Simulation summary

Calculations on Au_{Ru} in marcasite-type RuN2 (1 in 8) with optB86b-vdW yield a DOS within ~0.4 eV of EF of 0.390 states/eV per atom.